TaPd [P4/nmm], Zr substituting for Ta, 1 in 16 | GGA-PBEsol | substitution energy -0.57 eV
Ruddlesden-Popper Ba2ZrO4 [I4/mmm], W substituting for Zr, 1 in 5 | r2SCAN+D3(BJ) (remark: doubtful: the run may have ended in a false, metastable or unconverged electronic or spin state) | substitution energy 5.35 eV
MgPb4S2Se3 [Cm, no. 8], bismuth substituting for lead (site 4 of 4), 1 of 12 replaced | HSE | substitution energy 1.27 eV
Sc5HfCu4 [P4/mmm], Nb substituting for Hf, 1 in 4 | PET-OMat-S (machine-learned potential) | substitution energy 0.26 eV
NbWMo2Te8 [Pm, no. 6], arsenic substituting for tellurium (site 7 of 8), 1 of 32 replaced | r2SCAN+D3(BJ)-ATM (remark: doubtful: it includes the strain energy of another functional's geometry) | substitution energy 0.38 eV
LaFeAl4 [Pmma, no. 51], lead substituting for aluminum (next to 6 Al, 2 Fe and 4 La), 1 of 16 replaced | GGA-PBEsol | substitution energy 0.53 eV
Y4CuSn8 [Pmm2, no. 25], hafnium substituting for yttrium (site 3 of 4), 1 of 8 replaced | PET-OMat-S (machine-learned potential) | substitution energy 1.32 eV
PdSe2 [Pa-3, no. 205], magnesium substituting for palladium, 1 of 8 replaced | SevenNet-0 (machine-learned potential) | substitution energy -1.63 eV
chalcopyrite MgGeAs2, indium substituting for germanium, 1 of 8 replaced | HSE (remark: doubtful: it includes the strain energy of another functional's geometry) | substitution energy 0.67 eV
Na2PdS2 [Cmc21, no. 36], cadmium substituting for sodium (7-fold site), 1 of 12 replaced | PET-OMat-S+D3(BJ) (machine-learned potential) | substitution energy 1.34 eV
CaPdIn5 [P4/mmm, no. 123], tin substituting for indium (11-fold site), 1 of 20 replaced | r2SCAN+SOC (remark: doubtful: it includes the strain energy of another functional's geometry) | substitution energy 0.29 eV
Pd2AuZn [P4/mmm], Cu substituting for Au, 1 in 8 | PET-OMat-S (machine-learned potential) | substitution energy 0.17 eV
LiNbO3-type ZnTiO3, magnesium substituting for zinc, 1 of 8 replaced | r²SCAN | substitution energy -2.95 eV
Pt2Co2SiGe [P4mm, no. 99], gallium substituting for silicon, 1 of 4 replaced | HSE (remark: doubtful: it includes the strain energy of another functional's geometry) | substitution energy -0.27 eV
α′-Ga2S3 [Cc, no. 9], sodium substituting for gallium (site 2 of 2), 1 of 12 replaced | r²SCAN | substitution energy 0.92 eV
Sn3Ge2SiN8 [R3m], O substituting for N (site 1 of 4), 1 in 32 | r²SCAN | substitution energy -1.83 eV
In2Ga3Al3P8 [Pm, no. 6], cadmium substituting for indium (site 1 of 2), 1 of 4 replaced | r2SCAN+SOC (remark: doubtful: it includes the strain energy of another functional's geometry) | substitution energy 1.19 eV
HfV3In2C2 [P3m1, no. 156], titanium substituting for vanadium (site 3 of 3), 1 of 12 replaced | PET-MAD-S 1.6 (machine-learned potential) | substitution energy -0.81 eV
Sc6IrTe2 [P31m, no. 157], chlorine substituting for tellurium, 1 of 12 replaced | r2SCAN+SOC (remark: doubtful: it includes the strain energy of another functional's geometry) | substitution energy 0.62 eV
SrTcO3 [C2/m, no. 12], gallium substituting for technetium, 1 of 6 replaced | HSE | substitution energy 1.69 eV
α-Sn [Fd-3m, no. 227], substitutional calcium dopant, 1 of 32 replaced | PBEsol+SOC (remark: doubtful: it includes the strain energy of another functional's geometry) | substitution energy 0.96 eV
In3GaAs3Sb [Pm, no. 6], hafnium substituting for indium (next to 2 As and 2 Sb), 1 of 12 replaced | SOGGA (remark: doubtful) | substitution energy 0.51 eV
La3LuO6 [Pm, no. 6], sulfur substituting for oxygen (site 1 of 6), 1 of 18 replaced | SevenNet-l3i5 (machine-learned potential) | substitution energy 2.50 eV
Nb3B4 [C2/m], Na substituting for Nb (12-fold site), 1 in 15 | GGA-PBEsol | substitution energy 3.40 eV